1. amorphous ternary oxide containing indium and zinc in a mole ratio of 1 to 3, Zn atom (neighbours O at 1.98, 2.00, 2.02 and 2.04 Å; H at 1.77 Å; nearest metal Zn at 3.00 Å; 1.77 Å from the defect) at an O vacancy holding two H (charge +1; as two H on metals; the missing O was bonded to 4 Zn; nearest metals Zn at 1.7 Å, Zn at 2.0 Å, Zn at 2.5 Å, Zn at 3.2 Å and Zn at 3.5 Å): LAK on r²SCAN geometries (remark: a learned potential made the glass; the structure isn't a minimum in HSE06; the isotropic part lacks core polarization; this form is never the stable one in HSE06) ⁶⁷Zn isotropic hf coupling -46.9 MHz, principal ⁶⁷Zn hyperfine coupling constant of smallest magnitude -33.3 MHz, intermediate-magnitude principal value of the ⁶⁷Zn hyperfine tensor -43.7 MHz, ⁶⁷Zn hyperfine principal value (largest in magnitude) -63.9 MHz